First-principles data

We ran r²SCAN on Ag9InAl2 (P4/mmm) and found that its unscreened free-carrier plasma energy ħω_p is 8.02 eV, its lowest unscreened intraband plasma energy over electric-field directions is 7.86 eV, its quasi-static Q$_{LSPR}$ (−ε$_1$/ε$_2$) at 633 nm is 1.8, its opaque-surface solar absorptance α$_{sol}$ is 18 %, its fraction of daylight transmitted by a 10-nm-thick film is 37 % and its width of the hyperbolic frequency range is 0.00 eV.
We ran r2SCAN + spin-orbit coupling on Fr2Li2SiO4 (P-1) and found that its spin splitting ΔE$_{VB}$ is 0.00 meV, its spin-splitting parameter α of the valence band is 0.00 eV Å, its conduction-band spin splitting Δ$_c$ is 0.00 meV and its conduction band spin splitting parameter α$_c$ is 0.00 eV Å.
When Ba$_5$AgP (P2$_1$/m, no. 11) is calculated with r²SCAN, the cell volume per atom is 46.6 Å^3/atom.
We ran r²SCAN on Ca$_3$Pt$_2$Sn$_4$ (C2/m, no. 12) and found that its ρλ along the worst axis is 34.1 ×10⁻¹⁶ Ω m².
We ran r2SCAN+rVV10 on La$_3$Se$_2$S (Immm, no. 71) and found that its unscreened free-carrier plasma energy ħω_p is 5.10 eV, its lowest unscreened intraband plasma energy over electric-field directions is 4.49 eV, its position of the lowest plasmon resonance is 11.60 eV, its quasi-static Q$_{LSPR}$ (−ε$_1$/ε$_2$) at 633 nm is 0.88, its opaque-surface solar absorptance α$_{sol}$ is 41 % and its fraction of daylight transmitted by a 10-nm-thick film is 73 %.
We ran r²SCAN on TaRhPt4 (C2/m) and found that its tantalum electric field gradient (V$_{zz}$) is 8.02 ×10²¹ V/m², its EFG asymmetry parameter η at the Ta site is 0.56, its Ta quadrupolar coupling magnitude is 615 MHz, its highest-frequency Ta NQR line is 128 MHz, its rhodium electric field gradient (V$_{zz}$) is 2.80 ×10²¹ V/m² and its EFG asymmetry parameter η at the Rh site is 0.39.
We ran r2SCAN+rVV10 on Cr$_2$GeTe$_6$ (P$\bar{3}$1m, no. 162) and found that its orbital-resolved DOS at E$_F$ for Cr 3d (eV⁻¹ per Cr atom) is 0.22, its orbital-resolved DOS at E$_F$ for Ge 4s (eV⁻¹ per Ge atom) is 0.10, its orbital-resolved DOS at E$_F$ for Ge 4p (eV⁻¹ per Ge atom) is 0.15, its orbital-resolved DOS at E$_F$ for Te 5s (eV⁻¹ per Te atom) is 0.014 and its orbital-resolved DOS at E$_F$ for Te 5p (eV⁻¹ per Te atom) is 0.55.
We ran r²SCAN on LaNi$_6$In$_6$ (Immm, no. 71) and found that its g(E$_F$) is 0.59 per eV per atom.
When NaTiVF$_6$ (C2/c, no. 15) is calculated with r2SCAN+U, the first-neighbor distance r(Ti–F) is 1.98 Å, the first-neighbor distance r(V–F) is 2.07 Å and the first-neighbor distance r(Na–F) is 2.30 Å.
When Sr$_4$P$_2$O (P2$_1$/m, no. 11) is calculated with r2SCAN+rVV10, the P 3p electron count per atom (filled states) is 4.9, the phosphorus 3p band centre (filled states only, valence band top at zero) is -1.00 eV, the O 2p electron count per atom (filled states) is 5.3 and the oxygen 2p band centre (filled states only, valence band top at zero) is -3.03 eV.
When Co$_2$Ni (C2/m, no. 12) is calculated with r²SCAN, the free-carrier plasma frequency is 6.55 eV, the r.m.s. Fermi speed is 4.55 ×10⁵ m/s, the interconnect figure of merit ρλ is 7.39 ×10⁻¹⁶ Ω m², the minimum plasma frequency is 6.10 eV, the highest plasma frequency ω$_p$ in any direction is 7.18 eV and the resistivity–mean free path product along the best axis is 6.09 ×10⁻¹⁶ Ω m².
When Bi$_4$PdO$_7$ (C2/m, no. 12) is calculated with r²SCAN, the electron effective mass is 0.41 mₑ.
We ran r²SCAN on V3Rh2Pt (Imma) and found that its mean Bader basin volume V$_{Bader}$ of V is 9.8 Å³, its mean Bader basin volume V$_{Bader}$ of Rh is 16.9 Å³ and its mean Bader basin volume V$_{Bader}$ of Pt is 18.9 Å³.
We ran r2SCAN+U+rVV10 on Cs$_3$KCo$_2$Cl$_8$ (P$\bar{3}$m1, no. 164) and found that its electron effective mass is 26.00 mₑ.
We ran r²SCAN on La2Ni4InGe3 (P-4m2) and found that its mean Bader basin volume V$_{Bader}$ of La is 20.9 Å³, its mean Bader basin volume V$_{Bader}$ of Ni is 15.2 Å³, its mean Bader basin volume V$_{Bader}$ of In is 19.0 Å³ and its mean Bader basin volume V$_{Bader}$ of Ge is 18.9 Å³.
We ran r2SCAN+rVV10 on YScSb (I4/mmm, no. 139) and found that its magnetic moment per atom is 0.46 μB per atom.
We ran r2SCAN+rVV10 on Ba$_6$TeSe$_4$ (Cmcm, no. 63) and found that its tellurium electric field gradient (V$_{zz}$) is 7.51 ×10²¹ V/m² and its EFG asymmetry parameter η at the Te site is 0.63.
When gamma-chlorpropamide (C$_{10}$H$_{13}$ClN$_2$O$_3$S) is calculated with r2SCAN+rVV10, the sulfur electric field gradient (V$_{zz}$) is 5.78 ×10²¹ V/m², the EFG asymmetry parameter η at the S site is 0.10, the S quadrupolar coupling magnitude is 9.69 MHz, the highest-frequency S NQR line is 4.86 MHz, the chlorine electric field gradient (V$_{zz}$) is 34.8 ×10²¹ V/m² and the EFG asymmetry parameter η at the Cl site is 0.12.
When MgAl2Si6O16 (P1) is calculated with r2SCAN shifted to the HSE06 gap, the direct-transition absorption onset at α = 1 × 10⁴ cm⁻¹ is 7.63 eV, the theoretical absorption onset energy minus bandgap is 0.96 eV, the direct-transition absorption onset at α = 10 × 10⁴ cm⁻¹ is 8.81 eV, the α$_{direct}$ at λ = 589 nm is 0.00 per μm and the photovoltaic efficiency limit of a 0.5 μm film from direct optical transitions is 0.0 %.
We ran r2SCAN+rVV10 shifted to the HSE06 gap on CsBa$_2$LaBr$_8$ (Pmmm, no. 47) and found that its direct-transition absorption onset at α = 1 × 10⁴ cm⁻¹ is 5.00 eV, its theoretical absorption onset energy minus bandgap is 0.55 eV, its direct-transition absorption onset at α = 10 × 10⁴ cm⁻¹ is 5.89 eV, its α$_{direct}$ at λ = 589 nm is 0.00 per μm and its photovoltaic efficiency limit of a 0.5 μm film from direct optical transitions is 0.0 %.
We ran r2SCAN+rVV10 on CsK$_2$AgCl$_4$ (Cmcm, no. 63) and found that its splitting of the top two valence bands is 0.00 eV.
When LaSnTe (P4/nmm, no. 129) is calculated with r2SCAN+rVV10, the R at λ = 450 nm is 37 %, the R at λ = 550 nm is 29 %, the R at λ = 633 nm is 34 % and the R at λ = 650 nm is 36 %.
When A15 Nb3Ga (Pm-3n) is calculated with r²SCAN, the interband ε$_2$ at 3 eV is 24 and the interband ε$_2$ at 5 eV is 10.
When Pd5Al6 (Immm) is calculated with r²SCAN, the average Bader charge of Pd is -2.10 e and the average Bader charge of Al is 1.75 e.